First-principles data

Formula & Symmetry & Case & Theory & Average volume per atom [Å³/atom] \\
\hline
PSe₂ & C2, monoclinic & - & HSE06+D3 & 27.6 \\
Fe5Ga & C2/m & no spin & r²SCAN & 10.5 \\
ordered Mg₀.₅Zn₀.₅Se & P6̄m2, hexagonal & +2% strain applied along the [0001] axis & PET-MAD-S 1.6+D3(BJ) (machine-learned potential) & 23.2 \\
SrCu₂GeSb₂ & P3̄m1, trigonal & - & r²SCAN & 22.7 \\